{"formula": "CaPtP", "sg": "P-6m2", "case": "(11-20) surface, 16.1 Å film", "xc": "HISS", "density of states N(E) averaged over approximately E_F ± 0.2 eV [states/eV per atom]": 0.326}
{"formula": "(10-10) Ga2VZr6 surface", "sg": "P-62m", "case": "slab thickness = 13.0 Å", "xc": "optB88-vdW", "density of states N(E) averaged over approximately E_F ± 0.2 eV [states/eV per atom]": 1.094}
{"formula": "Pd7SnGe2", "sg": "I4/mmm", "xc": "r²SCAN", "density of states N(E) averaged over approximately E_F ± 0.2 eV [states/eV per atom]": 0.349}
{"formula": "(11-20) In2AgSr surface", "sg": "R-3m", "case": "slab thickness = 9.3 Å", "xc": "GGA-PBEsol", "density of states N(E) averaged over approximately E_F ± 0.2 eV [states/eV per atom]": 0.557}
{"formula": "(11-20) CoTiSi4 surface", "sg": "R-3m", "case": "slab thickness = 7.2 Å", "xc": "HSE", "density of states N(E) averaged over approximately E_F ± 0.2 eV [states/eV per atom]": 0.390}
{"formula": "NiSrGe3", "sg": "I4mm", "xc": "r²SCAN+rVV10", "density of states N(E) averaged over approximately E_F ± 0.2 eV [states/eV per atom]": 0.319}
{"formula": "ScZrRuCo", "sg": "F-43m", "case": "(110) surface, 8.9 Å film", "xc": "r²SCAN", "density of states N(E) averaged over approximately E_F ± 0.2 eV [states/eV per atom]": 0.810}
{"formula": "Zn3CuHf4", "sg": "P4/mmm", "xc": "HSE", "density of states N(E) averaged over approximately E_F ± 0.2 eV [states/eV per atom]": 0.582}